Task: estimate the SevenNet-l3i5 (machine-learned potential) result for a Rb₂PdTe₂(100) slab (Immm, orthorhombic) (5.9 Å slab).
Answer: surface energy 0.3 J/m²

Q: What does PBE give for Na4Ta2NbBiO12 (I4/mmm)?
A: The mean electron mass is 0.41 electron masses.

Q: What does PBEsol give for a (001)-oriented surface of niobium dioxide (NbO₂) (C2/m, monoclinic) (6.3 Å slab)?
A: The surface energy is 1.0 J/m².

Q: What does LDA give for an ordered Ge₀.₈Si₀.₂(001) slab (C2/m, monoclinic) (11.0 Å thick hydrogen-passivated film) (remark: doubtful: it includes the strain energy of another functional's geometry)?
A: The surface energy relative to the bulk and H2 molecules is 0.209 J/m².

Task: estimate the PBEsol result for ordered Pb₂SnS₂Te₀.₅Se₀.₅ (C2, monoclinic) (remark: doubtful: the cell and its end members may not have kept one structure).
Answer: energy of mixing from Pb2SnS2Se and Pb2SnS2Te in the Imm2 structure 0.724 meV/atom

Q: What does PBE give for the (100) surface of W2Ga5 (P4/mbm) (9.1 Å film) (remark: doubtful: it includes the strain energy of another functional's geometry)?
A: The surface energy is 1.4 J/m².

Q: What does PBE give for Co₂NiSi₆ (P3̄m1, trigonal)?
A: The density of states within about 0.4 eV of the Fermi level is 0.227 states/eV per atom.

Task: estimate the BLYP result for a film, in (100) orientation, of GaAlO₃ (thickness ≈ 12 Å, indices referred to the ordered cell).
Answer: computed smallest direct gap 2.997 eV